Formula & Space group & Functional & Formation enthalpy [eV per atom] \\
\hline
actinium iridium boride AcIr$_3$B$_2$ & Cmcm & DFT-r2SCAN & -0.54 \\